Calculated properties

Formula; Space group; System; Method; Remark; Result
alpha-quartz SiO2; No. 154; platinum interstitial defect, charge +1, spin 1/2, about C2 symmetry, nucleus: O with 2 Si at 1.63 to 1.64 Å, 2.52 Å from the atom with the most spin, mean of 2 alike; DFT-HSE06; -; p-projected spin magnetization within the atom's PAW sphere 0.039 electrons
bare MgO(100); -; "N atom (bonded to 2 C and Hf, and to Mg of the surface; N-C 1.46 Å, N-Hf 2.15 Å, N-surface Mg 2.29 Å; one of 2 alike) of intact adsorbed Hf(NMe2)4, coverage 0.71 per nm²"; r²SCAN on r²SCAN+rVV10 geometries; -; "atoms-in-molecules (AIM) charge on N in the ground state -1.33 e; Bader charge of N with the core hole (hole charge included) -1.23 e; core-hole-induced increase in the adsorbate's Bader electron count (overestimates CT) 0.12"
o-HfO2 (Pca2₁, polar); -; (111) film, εxx = εyy = +2%, lowest unconstrained switching pathway found, 32 f.u. switched; HSE06 on r²SCAN+rVV10 geometries; "not checked against measurements; the saddle is unconfirmed; may be too low"; energy barrier for polarization reversal 36.6 meV per formula unit
isolated neutral Li–Cd atom pair; -; positive sign corresponds to δ+ on Cd, lowest electronic state obtained; scalar-relativistic r²SCAN; -; "electric dipole moment μ(r = 0.1 Å) 0.24 D; electric dipole moment μ(r = 0.125 Å) 0.27 D; electric dipole moment μ(r = 0.15 Å) 0.27 D; electric dipole moment μ(r = 0.2 Å) 0.30 D; electric dipole moment μ(r = 0.25 Å) -0.94 D; electric dipole moment μ(r = 0.3 Å) -1.05 D"
HCOOH adsorbed on the bare (0001) facet of Co; -; molecular adsorbate, areal density 1.19 nm⁻²; r²SCAN+rVV10; -; "surface deformation energy 0.12 eV; adsorbate preparation energy 0.09 eV; E_int between the deformed adsorbate and surface -1.00 eV; nonlocal dispersion component of E_ads -0.23 eV; ΔZPE of adsorption 0.01 eV; harmonic wavenumber of the highest-frequency adsorbate mode 3086 1/cm"
unmodified copper (100); -; ordered monolayer of the phosphonic acid C6H7O3P (R-PO(OH)2 → RPO3* + H2, R = phenyl), molecules packed at 5.26 per nm², 2 to a cell; optB88-vdW on rev-vdW-DF2 geometries; "not checked against measurements; noisy by about 0.05 eV"; bare-substrate work function 4.83 eV
reaction Rh(acac)3* → Rh(CH3C(O)CHC(CH2)O)(acac)2* + H* on Rh(111) precovered with 23.5 B per nm²; -; 1.57 nm² cell, acac: acetylacetonate; rev-vdW-DF2; "this method missed its lab check on clean surfaces' barriers; the layer has a lower arrangement that the search missed; the surface itself rearranges; the search may have missed a lower arrangement of the layer; the clean surface's cell may differ in width"; ETS(covered) − ETS(clean), both relative to the gas phase 1.39 eV
defect of charge +2 consisting of holes self-trapped as a peroxide in an amorphous oxide of indium, gallium and zinc in the atomic ratio 10:1:1; -; within a few Å of an O site at EV, original bond distances 1.89 Å (Ga–O) and 2.10/2.25/2.38 Å (In–O); DFT-r2SCAN; "a learned potential made the glass; not checked against measurements, and a related check on crystals missed; one site in one model; includes a lasting rearrangement of the glass"; "trap depth Ec − Et (2+/0) 1.03 eV; trap level Et − Ev (2+/0) 0.10 eV"
the bcc Mo(110) / 3 atomic planes of Ta-terminated rock-salt TaN(111) / bcc W(110) junction; -; listed from the bottom up, matched at 6:5:6 surface cells, strained by up to 1.1%, each crystal's close-packed rows turned from the last one's by 19° then 19°; PBEsol + Landauer transport; "the same calculation in r2SCAN missed its lab check on sharp joins of pure metals; an idealized interface"; "areal resistance 1.94 fΩ m²; average electron reflection coefficient, incident from the bottom Mo 71.8 %; mean electron reflectivity seen from the upper W 61.8 %; area-normalised Landauer conductance, G/A 0.3441 ×10¹⁵ S/m²"
Pca2_1 HfO2:Zr (25% of cation sites) with the dopants placed in successive adjacent cation planes perpendicular to the polar phase's c axis; -; unstrained Hf24Zr8O64 supercell; r²SCAN+rVV10; -; "lattice parameter a 5.240 Å; lattice constant b 5.029 Å; c-axis length 5.053 Å"
the gas-phase reaction Al(CH3)2Cp → Al(CH3) + cyclo[CH(CH3)CHCHCHCH]; -; -; transition-state theory on r²SCAN-D4//PBE0-D3(BJ) with Lindemann falloff; the same calculation in ωB97M-V missed its lab check on main-group rates; log10(k/s⁻¹) at 300 °C and 100 Pa N2 -15.1
polar Pca2₁ HfO2 containing Ca on 3.12% of cation sites together with compensating O-site vacancies on 1.56% of O sites; -; (111)-oriented film at -1% biaxial strain, single Hf31CaO63 special quasirandom structure; DFT-PBEsol; not checked against measurements; "average low-frequency dielectric constant at constant strain 21.6; static dielectric constant normal to the film at fixed strain 22.7; direction-averaged optical permittivity 5.07; static k value along the long a-axis at fixed strain 19.3; κ along b (static, fixed strain) 23.2; κ along the polar axis c (static, fixed strain) 22.3"
the reaction cyclo[C(CCH)CHCHCHCHCH]* → cyclo[C(CCH)CCHCHCHCH]* + H* on Mo(110); -; -; r²SCAN+rVV10//rev-vdW-DF2; not checked against measurements; reaction energy at infinite separation of the adsorbed species 0.15 eV
Σ9 (221)[1-10] symmetric tilt grain boundary in diamond-cubic Ge; -; -; DFT-r2SCAN; -; distance from the centre of the largest interstitial void to the nearest atomic nucleus 2.74 Å
gaseous ZnMe(OSiH3); -; name: methyl(siloxo)zinc; binary-encounter-Bethe (BEB) theory on Hartree-Fock orbitals with an ωB97M-V threshold; not checked against measurements; "σ_max (total electron-impact ionization) 10.9 Å²; electron energy E_max at peak ionization cross section 80 eV"
CH2OH* → CH2* + OH* on Co/Si-terminated CoSi(100); -; -; harmonic transition-state theory on rev-vdW-DF2; this method missed its lab check on barriers; "log₁₀ of the forward rate constant kf (s⁻¹) at 200 °C 12.2; log₁₀ of the forward rate constant kf (s⁻¹) at 300 °C 12.4; log₁₀ of the forward rate constant kf (s⁻¹) at 400 °C 12.6; common logarithm of the rate constant of the back reaction in s⁻¹ per site, at 300 °C and unit coverages 3.2"